Calculated properties

| compound | symmetry | system | functional | volume per atom [Å³ per atom] |
|---|---|---|---|---|
| AgCo7Ta4 | #12 | - | PET-OMat-S (machine-learned potential) | 13.3 |
| W2TaCN2 | #156 | - | DFT (PBE) | 10.7 |
| Al4GaSb5 | #8 | -1.2% biaxial strain in the (100) plane | PET-OMat-S (machine-learned potential) | 29.7 |
| VHfS4 | #115 | - | DFT (PBEsol) | 17.9 |